When BaP2N4 (P-31m, trigonal) is calculated with r2SCAN, the bulk modulus K is 122 GPa.
We ran r2SCAN+rVV10 on AlPt2KO6 (C2/m, monoclinic) and found that its bulk modulus K is 68 GPa.
We ran r2SCAN+rVV10 on GaMnSb2O6 (P-1, triclinic) and found that its bulk modulus K is 42 GPa.
When NiPr2SiO6 (R-3, rhombohedral) is calculated with r2SCAN, the bulk modulus K is 196 GPa.
When Ag2Cu2O3 (I41/amd) is calculated with r2SCAN, the bulk modulus K is 126 GPa.
We ran PBE on Al3V2TaB3 (Cmcm, orthorhombic) and found that its bulk modulus K is 178 GPa.
When IrZn3 (P63/mmc) is calculated with r2SCAN, the bulk modulus K is 161 GPa.
When thortveitite-type Mn2As2O7 is calculated with r2SCAN+U, the bulk modulus K is 112 GPa.
We ran r2SCAN on Ca2FeN2 (C2/m) and found that its bulk modulus K is 80 GPa.
We ran r2SCAN on PbPdF6 (R-3m) and found that its bulk modulus K is 68 GPa.
When GaReSi (P4/mmm, tetragonal) is calculated with r2SCAN, the bulk modulus K is 228 GPa.
We ran r2SCAN+rVV10 on La2(CN2)3 (R-3c) and found that its bulk modulus K is 70 GPa.
When NbCoF6 (P-1, triclinic) is calculated with r2SCAN+U, the bulk modulus K is 19 GPa.
When pyrite-type RuS2 is calculated with PBE, the bulk modulus K is 173 GPa.
When Re6SiB2 (Pbcn, orthorhombic) is calculated with r2SCAN, the bulk modulus K is 370 GPa.
When CuAg7As4O14Cl (Cc, monoclinic) is calculated with r2SCAN, the bulk modulus K is 68 GPa.
When Os2WU2 (Cmcm, orthorhombic) is calculated with r2SCAN, the bulk modulus K is 187 GPa.
We ran r2SCAN+rVV10 on Ti5K2O8N2 (C2/m, monoclinic) and found that its bulk modulus K is 113 GPa.
When AlMgNaF6 (P21, monoclinic) is calculated with r2SCAN, the bulk modulus K is 62 GPa.
When InNaTe2 (Ibam, orthorhombic) is calculated with r2SCAN+rVV10, the bulk modulus K is 23 GPa.
When NaLuF4 (I41/amd) is calculated with r2SCAN, the bulk modulus K is 83 GPa.
We ran PBE on Tm2O2S (P-3m1, trigonal) and found that its bulk modulus K is 126 GPa.
When cubic K3Bi (Fm-3m) is calculated with r2SCAN+rVV10, the bulk modulus K is 14 GPa.
We ran r2SCAN on OsNi2W2Si (Cmcm, orthorhombic) and found that its bulk modulus K is 310 GPa.
When L12 GaPt3 is calculated with r2SCAN, the bulk modulus K is 241 GPa.
We ran PBE on Re4Ni3O12 (Im-3, cubic) and found that its bulk modulus K is 255 GPa.
When AuCs2ICl6 (C2/m, monoclinic) is calculated with r2SCAN+rVV10, the bulk modulus K is 13 GPa.
We ran PBE on AlPtPd (Pnma, orthorhombic) and found that its bulk modulus K is 177 GPa.
We ran r2SCAN+rVV10 on AlPd2NaO6 (P-31m, trigonal) and found that its bulk modulus K is 70 GPa.
We ran r2SCAN on VTiB (P-62m, hexagonal) and found that its bulk modulus K is 206 GPa.
We ran r2SCAN on Zn2Pt3OsSc2 (R3m, rhombohedral) and found that its bulk modulus K is 175 GPa.
When KYO2 (R-3m) is calculated with r2SCAN+rVV10, the bulk modulus K is 92 GPa.